At the r²SCAN+rVV10 level, monoclinic LaRbCs2Cl6 [C2/m, no. 12] shows a shortest La–Cl distance of 2.78 Å, a shortest Rb–Cl distance of 3.16 Å and a shortest Cs–Cl distance of 3.46 Å.

At the r2SCAN level, monoclinic Bi2Ag5F12 [C2/m, no. 12] shows a Bi-site V_zz of 13.3 ×10²¹ V/m², a η_Q(Bi) of 0.57, a magnitude of e²qQ/h at the Bi site of 135 MHz and a highest ν_NQR(Bi) of 22.0 MHz.